When trigonal CaK2Se2 (#164) is calculated with PET-OMAD-S (machine-learned potential), the B0 is 22 GPa.

We ran DFT-r2SCAN on HfTa4C4P (I4/mmm) and found that its D_calc is 13.10 g/cm3, its ⟨dNN⟩ is 2.200 Å, its cell length a is 3.288 Å, its unit-cell parameter c is 23.01 Å and its ⟨d⟩ from the Ta site to its 6 NNs is 2.308 Å.

When tetragonal MnCu4S5 (#82) (biaxially strained by +1% in the (001) plane) is calculated with DFT-r2SCAN, the electronic density of states near the Fermi level (within about 0.2 eV) is 0.509 states/eV per atom, the spin polarization ratio near the Fermi energy is 33.01 % and the largest local spin magnetic moment μ_spin is 2.547 μ_B.

We ran r2SCAN+D3(BJ) on trigonal GaSb5Te9 (#156) and found that its cell volume per atom is 32 Å³/atom.

We ran DFT-r2SCAN on tetragonal CaTiPb2O6 (#99) and found that its cell length a is 3.905 Å, its unit-cell parameter c is 9.247 Å, its D_calc is 7.045 g/cm3 and its ⟨dNN⟩ is 2.071 Å.

When tetragonal Ba3Bi2O7 (#139) (biaxially strained by +2% in the (001) plane) is calculated with DFT-r2SCAN, the cell volume per atom is 18 Å³/atom.

When V2Sn3SSe9 (P3m1) is calculated with DFT-PBEsol, the total magnetic moment per atom is 0.1 μ_B/atom.

When MgY2 (I4/mmm) (+0.75% biaxial strain in the (100) plane) is calculated with PET-OMat-S (machine-learned potential), the ΔE vs. the undeformed cell is 0.552 meV/atom and the average of the two in-plane principal stresses (tension taken as positive) is 0.392 GPa.

When hexagonal Ta4InSnC2 (#187) is calculated with PET-OMAD-S (machine-learned potential), the B0 is 172 GPa.

We ran rSCAN on cubic SrVO3 (Pm-3m) (remark: doubtful) and found that its largest local spin magnetic moment μ_spin is 0.992 μ_B.

When BaNb5O8 (P4/m) (+0.75% biaxial strain in the (001) plane) is calculated with PET-OMAD-S (machine-learned potential), the cell volume per atom is 13 Å³/atom.

We ran DFT-r2SCAN on AgAlSiS4 (I-4) and found that its directionally averaged hole effective mass (harmonic mean) is 1.498 m_e.

When triclinic C4H20B4F2N2O6 (#2) (P = 3 GPa) is calculated with HSE06+D3(BJ), the calculated minimum direct energy gap is 5.401 eV, the arithmetic mean of the Voigt and Reuss shear moduli is 8.67 GPa, the Young's modulus (Voigt–Reuss–Hill average) is 23.54 GPa and the νH is 0.358.

We ran TM on cubic Ba2SrRhSe6 (#225) and found that its total magnetic moment per atom is 0.2 μ_B/atom.

We ran DFT-PBEsol on hexagonal MoAu5 (#189) (biaxially strained by +1% in the (0001) plane) and found that its calculated energy gap is 0.0 eV.

We ran DFT-PBEsol on CsCl-type scandium phosphide and found that its electronic density of states near the Fermi level (within about 0.2 eV) is 0.677 states/eV per atom.

When PdAg2Sn4 (C2/m) is calculated with DFT-HSE06, the lowest Γ-point phonon frequency excluding acoustic modes (imaginary reported as negative) is 52.70 1/cm.

We ran DFT-r2SCAN on cubic SrCaOsH6 (#216) and found that its conduction-band effective mass is 0.73 m_e.

We ran CHGNet 0.3.0 (machine-learned potential) on tetragonal Ti3Ru2Ir (#139) ((001) plane strained biaxially by +2.4%, remaining dimensions unchanged) and found that its ΔE vs. the undeformed cell is 21.04 meV/atom and its average of the two in-plane principal stresses (tension taken as positive) is 8.657 GPa.

We ran DFT-r2SCAN on orthorhombic IrCo2NiSi4 (#47) and found that its cell volume per atom is 11 Å³/atom.

When Rh2BiAsS2 (P21) is calculated with DFT-PBEsol, the B0 is 142 GPa.

We ran HSE06+D3(BJ) on orthorhombic Na2H11PO8 (#31) (uniaxial strain ∥ [100]: +3%) and found that its calculated energy gap is 7.1 eV.

When tetragonal Cu4Ag (#87) is calculated with DFT-PBEsol, the electronic density of states near the Fermi level (within about 0.2 eV) is 0.301 states/eV per atom.

We ran DFT-PBEsol on rhombohedral KAgC2N2 (#166) and found that its directionally averaged hole effective mass (harmonic mean) is 2.713 m_e.